DFT results

Task: estimate the r2SCAN+rVV10 result for a (0001) slab in vacuum with 6 cation layers cleaved from bulk wurtzite GaN (space group P6_3mc) (2×2 cell, with 4 × (F⁻ added on the positive face and H⁺ added on the negative face) per 35 Å² cell) (remark: not checked against measurements; the relaxation didn't fully converge).
Answer: average M–NH distance for NH bridging 3 metal centers on the P− side 1.96 Å and mean Bader charge on NH bonded to 3 cations at the negative polar face -1.15 e